Simulation summary

Within scalar-relativistic r2SCAN, an isolated pair of neutral Ti and Cr atoms (lowest electronic state found, spin-unrestricted) is found to have a ⟨S²⟩ at 1.8 Å of 2.61.
Within scalar-relativistic r2SCAN, an isolated pair of neutral Ru and Pt atoms (lowest electronic state found, spin-unrestricted) is found to have a ⟨S²⟩ at 0.4 Å of 6.03, a ⟨S²⟩ at 0.45 Å of 2.62, a ⟨S²⟩ at 0.5 Å of 2.02, a ⟨S²⟩ at 0.6 Å of 6.00, a ⟨S²⟩ at 0.7 Å of 2.36 and a ⟨S²⟩ at 0.8 Å of 2.07.
Within scalar-relativistic r2SCAN, a neutral Sn atom interacting with a neutral Pb atom in vacuum (lowest-energy state found, separate α and β spatial orbitals) is found to have a ⟨S²⟩ at 1.5 Å of 0.00, a ⟨S²⟩ at 1.6 Å of 0.00, a ⟨S²⟩ at 1.8 Å of 0.00, a ⟨S²⟩ at 2 Å of 0.00, a ⟨S²⟩ at 2.2 Å of 2.01 and a ⟨S²⟩ at 2.4 Å of 2.01.
Within scalar-relativistic r2SCAN, a neutral Si atom interacting with a neutral Ar atom in vacuum (lowest-energy state found, separate α and β spatial orbitals) is found to have a ⟨S²⟩ at 0.45 Å of 1.00, a ⟨S²⟩ at 0.5 Å of 1.00, a ⟨S²⟩ at 0.6 Å of 1.00, a ⟨S²⟩ at 0.7 Å of 1.00, a ⟨S²⟩ at 0.8 Å of 1.00 and a ⟨S²⟩ at 0.9 Å of 2.01.
an isolated pair of neutral Hg and Bi atoms (lowest electronic state found, spin-unrestricted) was studied in scalar-relativistic r2SCAN, where its ⟨S²⟩ at 0.45 Å equals 0.75, its ⟨S²⟩ at 0.5 Å equals 0.76, its ⟨S²⟩ at 0.6 Å equals 3.75, its ⟨S²⟩ at 0.7 Å equals 0.75, its ⟨S²⟩ at 0.8 Å equals 0.75 and its ⟨S²⟩ at 0.9 Å equals 0.75.
a pair of neutral Cr atoms in vacuum (lowest-energy state found, separate α and β spatial orbitals) was studied in scalar-relativistic r2SCAN, where its ⟨S²⟩ at 0.2 Å equals 6.01, its ⟨S²⟩ at 0.25 Å equals 0.00, its ⟨S²⟩ at 0.3 Å equals 0.00, its ⟨S²⟩ at 0.35 Å equals 0.00, its ⟨S²⟩ at 0.4 Å equals 2.02 and its ⟨S²⟩ at 0.45 Å equals 2.01.
Within scalar-relativistic r2SCAN, a neutral Ca atom interacting with a neutral Kr atom in vacuum (lowest-energy state found, separate α and β spatial orbitals) is found to have a ⟨S²⟩ at 3.25 Å of 0.00, a ⟨S²⟩ at 3.5 Å of 0.00, a ⟨S²⟩ at 3.75 Å of 0.00 and a ⟨S²⟩ at 4 Å of 0.00.
Within scalar-relativistic r2SCAN, a neutral N atom interacting with a neutral Au atom in vacuum (lowest-energy state found, separate α and β spatial orbitals) is found to have a ⟨S²⟩ at 0.5 Å of 2.01, a ⟨S²⟩ at 0.6 Å of 2.01, a ⟨S²⟩ at 0.7 Å of 2.01, a ⟨S²⟩ at 0.8 Å of 2.01, a ⟨S²⟩ at 0.9 Å of 2.00 and a ⟨S²⟩ at 1 Å of 2.00.